Computed values

At the r2SCAN level, a Ga$_2$SbP(1 1 0) slab (I$\bar{4}$2d) (top layer Ga, then SbP, from the bulk band edges) shows an electron affinity of 3.74 eV.

At the r2SCAN+rVV10 level, Bi$_2$S$_6$O$_{21}$ (P$\bar{1}$) shows a nearest neighbours (S–O) of 1.42 Å and a nearest neighbours (Bi–O) of 2.39 Å.

According to r2SCAN, a NiCo$_4$(1 1 0) slab (I4/m) (top layer half a layer of Ni, then Co) has a work function of 4.42 eV.

According to r2SCAN, Br migration by the interstitial mechanism in BAs (zinc-blende, charge -1) (remark: this method missed its lab check) has a migration barrier (in all three dimensions) of 1.01 eV.

At the r2SCAN+rVV10 with HSE06 band edges level, Te on Se's site in HgCdTeSe (R3m) (in the growth that favours it most) (remark: Its formation energy is below zero at every Fermi level, so either the crystal takes up this defect in bulk, or a competing phase that would limit it isn't listed) shows a formation energy with Fermi level in mid gap of -0.22 eV.

According to r2SCAN, a hexagonal Laves phase Co$_2$Mg(0001) slab (top layer half a layer of Co, then Mg) has a work function of 3.39 eV.

At the r2SCAN level, a SnCu$_4$P$_{10}$(01$\bar{1}$2) slab (R3m) (top layer half a layer of CuP$_2$, then Cu$_2$P$_2$ and, on the other side, top layer half a layer of CuP$_2$, then Sn) shows a mean surface energy of 1.01 J/m² and a mean tensile surface stress averaged over directions of 0.2 N/m.

According to r2SCAN with HSE06 band edges, a H interstitial in calcium metagermanate wollastonite (in the growth environment that most promotes this defect) has a formation energy with Fermi level in mid gap of 0.18 eV.